Calculated properties

Compound	Space group	System	Functional	Remark	Result
Ba2CuF6	Cmce	-	LMBJ	-	highest spin moment of any atom 0.858 Bohr magnetons
RhNi2Zn3	P4/mmm	(1 0 1) slab, 11.0-Å-thick slab	r²SCAN	-	calculated band gap 0.0 eV
Yb6O6SeS2	P-31m	-	MACE-MPA-0 (machine-learned potential)	doubtful: it relaxed to a cell whose proportions differ from the given one's by over 8%	highest Gamma-point phonon wavenumber of the calculated cell 426.5 1/cm; energy of mixing ΔE_mix (reference states: Yb2O2Se and Yb2O2S, both in space group P-3m1) 0.819 meV atom⁻¹
Pt8PdAl2	C2/m	(0 0 1) slab, 11.9-Å-thick slab	HSE	-	WF 5.0 eV
In4N3As	Cm	-	rev-vdW-DF2	-	density of states N(E) averaged over approximately EF ± 0.4 eV 0.094 states/eV per atom
ordered Sn0.25Si0.75	P3m1	substitutional Sb impurity at the Si site (site 3 of 9), substituted fraction x = 1/27	GGA-PBEsol	-	density of states N(E) averaged over approximately EF ± 0.4 eV 0.189 states/eV per atom
Cu2ZnGeTe4	I-42m	substitutional Rh impurity at the Ge site, substituted fraction x = 1/5	r²SCAN+D3(BJ)-ATM	doubtful	substitution energy E_sub 0.6 eV
RbCl2	I4/mmm	(100) surface, 11.2 Å film	HSE	-	γ_surf 0.2 J/m2
TaW3N4	P-6m2	(11-20) slab, 5.7-Å-thick slab	r²SCAN+SOC	doubtful: it includes the strain energy of another functional's geometry	γ_surf 2.1 J/m2
In3GaN2As2	Cm	(010) surface, 5.7 Å film	r²SCAN	-	avg. NN distance rNN 2.156 Å; separation of the film's two opposite outermost atomic planes 4.859 Å; minimum atomic pair distance r_min 1.844 Å
B2PSb	R3m	(11-20) slab, 8.6-Å-thick slab	HSE	-	CBM depth below vacuum 4.5 eV
Heusler FeCo2Ga	-	substitutional Sb impurity at the Co site, substituted fraction x = 1/16	r²SCAN	-	substitution energy E_sub 2.8 eV